Calculated properties

Within r2SCAN+rVV10, Na2Mg2OS2 (I4/mmm) is found to have an energy above competing phases of 37 meV/atom.
Sr2Th3Ge3C (P63/mcm) was studied in r²SCAN (remark: with spin-orbit coupling), where its energy above competing phases equals 42 meV/atom.
Th$_2$SnO$_5$ (P2$_1$/m, no. 11) was studied in r²SCAN, where its energy above competing phases equals 39 meV/atom.
Within r²SCAN, Ti$_9$Fe$_4$Ir$_3$Bi$_2$ (P4mm, no. 99) (remark: with spin-orbit coupling) is found to have an energy above competing phases of 72 meV/atom.
Na$_2$CaMg(PO$_4$)$_2$ (P2$_1$/c, no. 14) was studied in r²SCAN, where its energy above competing phases equals -5 meV/atom.
LiSr$_3$Ca$_2$YMg$_{11}$N$_{12}$ (Cm, no. 8) was studied in r²SCAN, where its energy above competing phases equals 27 meV/atom.
Zr$_8$Rh$_4$PdCu$_3$Sn$_8$ (P-4, no. 81) was studied in r²SCAN, where its energy above competing phases equals -25 meV/atom and its states at Fermi level equals 0.34 per eV per atom.
tantalum hemicarbide (Cmce, no. 64) was studied in r²SCAN, where its energy above competing phases equals 43 meV/atom.
Lu$_2$ScSiC (Cmcm, no. 63) was studied in r²SCAN, where its energy above competing phases equals 50 meV/atom and its states at Fermi level equals 0.39 per eV per atom.
Within r2SCAN+U+rVV10, W$_5$Re$_2$O$_{22}$ (C2, no. 5) is found to have an energy above competing phases of 30 meV/atom.
Ni$_3$Ga$_2$Ge (P-6m2, no. 187) was studied in r²SCAN, where its energy above competing phases equals -13 meV/atom and its states at Fermi level equals 0.50 per eV per atom.
Within r2SCAN+rVV10, BaCu$_2$SiTe$_2$Se$_2$ (P3$_1$21, no. 152) is found to have an energy above competing phases of 74 meV/atom.